HSE06+D3(BJ)//r2SCAN+rVV10 run on Nb_2 on clean Si(100)-p(2×2) with buckled dimers, lowest form found, unreacted with the surface (remark: the same calculation in r2SCAN+rVV10 missed its lab check; may include a change of the surface itself; rests on an intact structure that is metastable against reacting with the surface) finished: binding energy per atom against free atoms (positive if bound) = 5.74 eV